Simulation summary

Crystal	Symmetry	Functional	Theoretical energy gap [eV]
Na4Au2PAs	Amm2, orthorhombic	HSE06 hybrid DFT	0.8